{"compound": "BaZrO3", "space_group": "I4/mcm, #140", "method": "LDA", "m_e* [mₑ]": 0.50}
{"compound": "Pb2Se2VO8Cl", "space_group": "P2_1, #4", "system": "sheared by +2.25% between the [010] and [100] axes", "method": "GLLB-SC", "remark": "doubtful", "m_e* [mₑ]": 2.28}